InGaZnO4 (P2/m), N on O's site, Ga and Zn ordered in rows, charge -1, on the O site with 2 Ga at 1.90 Å and 2 Zn at 1.99 to 2.34 Å, atom: Zn with 1 N at 1.93 Å and 4 O at 2.00 to 2.48 Å, 1.9 Å from the defect
functional: r2SCAN ΔSCF
remark: such values missed their lab check, which had only other elements
core-level Zn 2p binding-energy shift (relative to the perfect crystal): -0.77 eV
initial-state part of the Zn 2p shift (relative to the perfect crystal): -0.51 eV
final-state (screening) part of the Zn 2p shift (relative to the perfect crystal): -0.26 eV